Computed values

F6 K1 Tl1 W1 (space group P-31c) | r²SCAN+U | electrons per atom (filled shells, K 3p): 6.0 | band centre from the valence band top (filled shells, K 3p): -12.91 eV | electrons per atom (filled shells, Tl 6s): 1.9 | band centre from the valence band top (filled shells, Tl 6s): -3.71 eV | electrons per atom (filled shells, Tl 6p): 0.3 | band centre from the valence band top (filled shells, Tl 6p): -5.37 eV
Fe1 Ge1 Mg1 (space group P4/nmm) | r2SCAN | reflectance (450 nm): 40 % | reflectance (550 nm): 40 % | reflectance (633 nm): 45 % | reflectance (650 nm): 48 %
Au1 Mg8 Pd2 (space group Immm) | r2SCAN | colour CIELAB (L*): 84 | colour CIELAB (a*): 2 | colour CIELAB (b*): -3 | colour CIELAB (C*): 3
Bi1 Ti8 (space group I4/mmm) | r2SCAN | interband ε2 (3 eV): 19 | interband ε2 (5 eV): 7.0
CuN4O10 (space group P21/m) | r²SCAN+rVV10 | shear modulus: 14.1 GPa | Young's modulus: 35.9 GPa | Poisson ratio: 0.27 | density: 2.69 g/cm³ | hydrostatic bulk modulus: 24.4 GPa | universal anisotropy index: 1.1
Cd1 O8 Pb1 Tl4 (space group R3m) | r2SCAN | states at Fermi level with spin-orbit coupling: 0.05 per eV per atom
Br8 Ca1 Li6 (space group Fm-3m) | r²SCAN shifted to the HSE06 gap | refractive index at long wavelengths: 1.81 | electronic permittivity: 3.28 | refractive index at 589 nm: 1.85 | Abbe number: 36 | onset of direct absorption at 1 per μm: 6.00 eV | computed onset above band gap: 0.01 eV
Au2 In3 Pd2 (space group Cmmm) | r2SCAN | reflectance (450 nm): 51 % | reflectance (550 nm): 65 % | reflectance (633 nm): 71 % | reflectance (650 nm): 72 %